First-principles data

- BaCd2ZnTe4 [I-42m]: r2SCAN+rVV10 ρ 5.98 g/cc, cohesive energy 2.90 eV/atom, electronic DOS g(EF) 0.007 per eV per atom
- Y5Ni10Cu2 [Imm2]: r²SCAN ρ 7.23 g/cc, energy above the convex hull of competing phases 25 meV atom⁻¹, cohesive energy 4.72 eV/atom, electronic DOS g(EF) 0.46 per eV per atom
- InAuSe2 [R-3m]: r²SCAN ρ 7.07 g/cc, energy above the convex hull of competing phases 54 meV atom⁻¹, cohesive energy 3.14 eV/atom
- CdCaO2 [I4_1/amd]: r²SCAN ρ 5.74 g/cc, energy above the convex hull of competing phases -1 meV atom⁻¹, cohesive energy 4.45 eV/atom
- InMg2LiO4 [I4/mmm]: r2SCAN+rVV10 ρ 4.92 g/cc, energy above the convex hull of competing phases 25 meV atom⁻¹, cohesive energy 4.90 eV/atom
- Ti3Zn2O8 [P6_3mc]: r²SCAN ρ 4.72 g/cc, energy above the convex hull of competing phases 42 meV atom⁻¹, cohesive energy 5.84 eV/atom [lab value: ZnTi1.5O4 (alloy, spinel, Fd-3m): density 4.52 g/cm³ (X-ray density)]
- Ti2Nb2C3 [C2/m]: r²SCAN ρ 6.25 g/cc, energy above the convex hull of competing phases 11 meV atom⁻¹, cohesive energy 7.25 eV/atom, electronic DOS g(EF) 0.32 per eV per atom
- IrNa2N [P-3m1]: r²SCAN ρ 5.96 g/cc, energy above the convex hull of competing phases -135 meV atom⁻¹, cohesive energy 3.72 eV/atom, electronic DOS g(EF) 0.18 per eV per atom
- AgPtRe [R-3m]: r²SCAN ρ 17.39 g/cc, energy above the convex hull of competing phases 79 meV atom⁻¹, cohesive energy 5.44 eV/atom, electronic DOS g(EF) 0.67 per eV per atom
- Rh2Os3NiTa2 [P4mm]: r²SCAN ρ 17.36 g/cc, cohesive energy 7.33 eV/atom, electronic DOS g(EF) 0.791 per eV per atom
- TiMg7O9 [P312]: HSE ρ 3.65 g/cc
- Pd6LaLiB [F-43m]: GGA-PBEsol ρ 9.60 g/cc, energy above the convex hull of competing phases -40 meV atom⁻¹, electronic DOS g(EF) 0.18 per eV per atom
- Al16HgNi31Hf16 [Cm]: r²SCAN ρ 9.88 g/cc
- Ga3Zr4Si4 [Cmcm]: r²SCAN ρ 5.95 g/cc, energy above the convex hull of competing phases 46 meV atom⁻¹, cohesive energy 5.22 eV/atom, electronic DOS g(EF) 0.32 per eV per atom
- orthorhombic TiLa2O5: r2SCAN+U ρ 5.43 g/cc, energy above the convex hull of competing phases -22 meV atom⁻¹ [lab value: density 5500 kg/m³, or 5.5 g/cm³]
- Ni6Sc3Si2 [Im-3m]: GGA-PBEsol ρ 6.14 g/cc, energy above the convex hull of competing phases 22 meV atom⁻¹, electronic DOS g(EF) 0.49 per eV per atom
- Zn2AsI [I-42d]: r2SCAN+rVV10 ρ 5.16 g/cc, energy above the convex hull of competing phases 3 meV atom⁻¹, cohesive energy 2.35 eV/atom
- Mg7Ca8Ge9O32 [P1]: r²SCAN ρ 3.78 g/cc, energy above the convex hull of competing phases 36 meV atom⁻¹, cohesive energy 5.35 eV/atom
- tetragonal ZnNi: r²SCAN ρ 8.91 g/cc, cohesive energy 3.32 eV/atom, electronic DOS g(EF) 0.272 per eV per atom
- Pt3BaLi2 [P6/mmm]: r²SCAN ρ 11.33 g/cc, energy above the convex hull of competing phases -37 meV atom⁻¹, cohesive energy 4.48 eV/atom, electronic DOS g(EF) 0.23 per eV per atom
- Y2Hf2NbN6 [C2/m]: r²SCAN ρ 8.03 g/cc, energy above the convex hull of competing phases 75 meV atom⁻¹, cohesive energy 6.83 eV/atom, electronic DOS g(EF) 0.18 per eV per atom
- TaLiTeO6 [P-31c]: r²SCAN ρ 6.14 g/cc, energy above the convex hull of competing phases 86 meV atom⁻¹, cohesive energy 5.20 eV/atom
- WRb2SiN4 [F-43m]: r²SCAN ρ 5.25 g/cc, cohesive energy 5.05 eV/atom
- titanium nitrate (Ti(NO3)4) [P2_1/c]: r2SCAN+rVV10 ρ 2.37 g/cc, energy above the convex hull of competing phases -38 meV atom⁻¹, cohesive energy 4.24 eV/atom [lab value: density 2.16 g/cm³]
- TlHf12C8Sb8 [R-3m]: r²SCAN ρ 9.49 g/cc, energy above the convex hull of competing phases 2 meV atom⁻¹, cohesive energy 6.30 eV/atom, electronic DOS g(EF) 0.23 per eV per atom
- Y3SrSi8CN13 [P3]: r²SCAN ρ 4.21 g/cc, energy above the convex hull of competing phases 13 meV atom⁻¹, cohesive energy 6.10 eV/atom
- CoIr2 [R-3m]: r²SCAN ρ 18.45 g/cc, energy above the convex hull of competing phases 46 meV atom⁻¹, cohesive energy 6.28 eV/atom, electronic DOS g(EF) 0.85 per eV per atom
- Al8Ga7SbAs16 [R3m]: r2SCANh ρ 4.51 g/cc, energy above the convex hull of competing phases 65 meV atom⁻¹
- Fe13Co3 [P4/mmm]: r²SCAN ρ 8.16 g/cc, energy above the convex hull of competing phases 6 meV atom⁻¹, cohesive energy 4.77 eV/atom, electronic DOS g(EF) 0.45 per eV per atom
- InIrRuHf [P4_2/mmc]: r²SCAN ρ 14.61 g/cc, energy above the convex hull of competing phases 14 meV atom⁻¹, cohesive energy 6.23 eV/atom, electronic DOS g(EF) 0.17 per eV per atom
- Nb2CSe2 [P63mc]: r2SCAN+rVV10 ρ 6.82 g/cc, energy above the convex hull of competing phases -47 meV atom⁻¹, cohesive energy 6.26 eV/atom, electronic DOS g(EF) 0.03 per eV per atom
- TiSiSe [P4/nmm]: r2SCAN+rVV10 ρ 5.28 g/cc, cohesive energy 5.12 eV/atom, electronic DOS g(EF) 0.129 per eV per atom